Calculated properties

- amorphous Al2O3 with 7.2 OH groups/nm², C atom (bonded to 3 H and N; one of 6 alike) of intact adsorbed Al(NMe2)3, coverage 0.90 per nm²: HSE06 ΔSCF on r²SCAN+rVV10 geometries (remark: not checked against measurements; one small patch, and a learned potential made the glass; the surface is metastable, as it has a lower form; at best metastable, as a reacted form is lower; a bond of the surface opens) C 1s CLS (reference: C bonded to 3 H and N in gas-phase Al(N(CH3)2)3) -0.33 eV
- bare Cu(111) surface, C atom (bonded to 2 O and C) of intact adsorbed EtCOOH, coverage 1.14 per nm²: PBEsol ΔSCF on r²SCAN+rVV10 geometries (remark: not checked against measurements) C 1s binding energy plus adsorbate-free surface work function, minus the 1s binding energy of C bonded to 2 O and C in gaseous propionic acid -2.28 eV
- clean CoSi2(111) surface with Si–Co–Si trilayer termination, C atom (bonded to 3 F and C; 2.9 Å above the adsorbate-free surface's top heavy atom) of intact adsorbed hexafluoroacetylacetone (enol), coverage 0.91 per nm²: r²SCAN ΔSCF on r²SCAN+rVV10 geometries (remark: not checked against measurements) core-level C 1s binding-energy shift (relative to C bonded to 3 F and C in gaseous Hhfac, 1.34, 1.34, 1.34 and 1.52 Å from its heavy neighbours, after adding the adsorbate-free surface's work function) -2.61 eV, initial-state part of the C 1s shift (relative to C bonded to 3 F and C in gaseous Hhfac, 1.34, 1.34, 1.34 and 1.52 Å from its heavy neighbours, after adding the adsorbate-free surface's work function) -0.52 eV, final-state (screening) part of the C 1s shift (relative to C bonded to 3 F and C in gaseous Hhfac, 1.34, 1.34, 1.34 and 1.52 Å from its heavy neighbours, after adding the adsorbate-free surface's work function) -2.09 eV
- amorphous SiO2 with 4.1 OH groups/nm², C atom (in C2H8NOSi; bonded to 3 H and N; one of 2 alike) of the adsorbed product of the step O-SiH(NMe2)2* + H2O → O-SiH(NMe2)(OH)* + HNMe2 (earlier: SiH(NMe2)3 binds at O-H and loses NMe2 as HNMe2), coverage 0.69 per nm²: HSE06 ΔSCF on r²SCAN+rVV10 geometries (remark: not checked against measurements; one small patch, and a learned potential made the glass; the surface is metastable, as it has a lower form; the product may have lower forms) C 1s core-level shift (CLS) referenced to C with 3 H and one N as bonded neighbors in the free tris(dimethylamino)silane (3DMAS) molecule 0.24 eV
- pristine monoclinic ZrO2(-111), C atom (in C3H9Si; bonded to 3 H and Si; one of 3 alike) of the adsorbed product of the step SiMe3(NMe2) → SiMe3* + NMe2*, coverage 0.75 per nm²: r²SCAN ΔSCF on r²SCAN+rVV10 geometries (remark: not checked against measurements; the product may have lower forms) C 1s BE shift referenced to C attached to 3 H and one Si in TMSDMA vapor -0.32 eV, initial-state shift ΔE_init(C 1s) relative to C bonded to 3 H and Si in a free Me3SiNMe2 molecule 0.72 eV, final-state contribution to the C 1s core-level shift relative to C bonded to 3 H and Si in gas-phase SiMe3(NMe2) -1.04 eV
- (0001) face of wurtzite-structure ZnO after hydroxylation, carrying 5.6 OH bridges per nm², C atom (in C2H6In; bonded to 3 H and In; one of 2 alike) of reacted InMe3 (split into C2H6In (on O) and CH3 (on Zn)), coverage 0.92 per nm²: r²SCAN ΔSCF on r²SCAN+rVV10 geometries (remark: not checked against measurements; the slab has an unscreened polarization field; other products may be lower) C 1s CLS (ref.: C bonded to 3 H and In in InMe3 gas) -2.48 eV, initial-state part of the C 1s shift (relative to C bonded to 3 H and In in gaseous InMe3) -1.48 eV, final-state (screening) part of the C 1s shift (relative to C bonded to 3 H and In in gaseous InMe3) -1.00 eV
- bare Ir(111) surface, C atom (bonded to 3 H and N; one of 2 alike) of intact adsorbed SiMe3(NMe2), coverage 0.98 per nm²: PBEsol ΔSCF on r²SCAN+rVV10 geometries (remark: not checked against measurements) C 1s core-electron binding energy shift (ΔCEBE) from C with 3 H and one N as bonded neighbours in an isolated DMATMS molecule, adsorbate-free work function added -0.47 eV
- O-precovered Ru(0001) (0.25 ML, hcp sites, 2×2), C atom (bonded to 2 H, C and Si) of intact adsorbed Si(nPr)Cl3, coverage 0.99 per nm²: PBEsol ΔSCF on r²SCAN+rVV10 geometries (remark: not checked against measurements; at best metastable, as a reacted form is lower) core-level C 1s binding-energy shift (relative to C bonded to 2 H, C and Si in gaseous Si(nPr)Cl3, after adding the adsorbate-free surface's work function) -0.95 eV
- SiO2 on the {0001} faces of 4H-SiC (structural model 4), C atom (bonded to 3 Si at 1.79 to 1.80 Å; 2.0 Å from the defect's centre; 3.1 Å into the 4H-SiC from the interface at the C face (000-1) of 4H-SiC) at a Si vacancy (charge -2; spin moment 2 μB; 3.9 Å into the 4H-SiC from the interface at the C face (000-1) of 4H-SiC) in a stack: HSE06 ΔSCF (remark: atoms' shifts narrowly missed their lab check; one small model of the interface; the mean of any spin-split line) defect-induced shift in the C 1s binding energy of the same atom -2.66 eV
- Mo(110) with half a monolayer of O adsorbed at three-fold hollows in a (2×1) pattern, C atom (bonded to 2 O and C) of intact adsorbed acetic acid, coverage 0.89 per nm²: RPBE ΔSCF on r²SCAN+rVV10 geometries (remark: not checked against measurements) C 1s core-electron binding energy shift (ΔCEBE) from C attached to 2 O and another C in an isolated AcOH molecule, with the adsorbate-free slab's work function added -2.64 eV
- bare AlN(10-10), C atom (bonded to 3 H and N; C-N 1.50 Å; one of 4 alike) of intact adsorbed SiH(NMe2)3, coverage 1.08 per nm²: r²SCAN ΔSCF on r²SCAN+rVV10 geometries (remark: not checked against measurements; at best metastable, as a reacted form is lower) C 1s core-level shift (CLS) referenced to C with 3 H and one N as bonded neighbors in the free tris(dimethylamino)silane (3DMAS) molecule 0.31 eV, C 1s XPS binding energy shift due to initial-state effects, relative to C attached to 3 H and N in 3DMAS vapor 1.78 eV, final-state (screening) part of the C 1s shift (relative to C bonded to 3 H and N in gaseous SiH(NMe2)3) -1.47 eV
- fluorinated m-HfO2(-111) at a coverage of 18.3 F atoms nm⁻², C atom (bonded to H and 2 C) of intact adsorbed acetylacetone (enol), coverage 0.76 per nm²: HSE06 ΔSCF on r²SCAN+rVV10 geometries (remark: not checked against measurements; the surface is metastable, as it has a lower form; a bond of the surface opens) C 1s core-level shift with respect to the C bound to H and 2 C atoms in gaseous Hacac 1.89 eV